Simulation summary

## Sn4AuNi2 (space group R-3m, No. 166)
optB88-vdW results
DOS within ~0.4 eV of E_F: 0.383 states/eV per atom

## ZnNiRuSc (space group F-43m, No. 216), Nb atom occupying a Sc lattice site (Nb_Sc), 1 out of 8
r²SCAN results
DOS within ~0.4 eV of E_F: 0.555 states/eV per atom

## ordered Ba0.5Sr0.5Ge (space group Pmc21, No. 26)
rev-vdW-DF2 results
DOS within ~0.4 eV of E_F: 0.468 states/eV per atom

## Al2Mg6Sr (space group P4/mmm, No. 123), neutral Sr-on-Mg antisite (Sr_Mg) (site 1 of 3), calculated in a cell of 72 atoms
AM05 results
DOS within ~0.4 eV of E_F: 0.454 states/eV per atom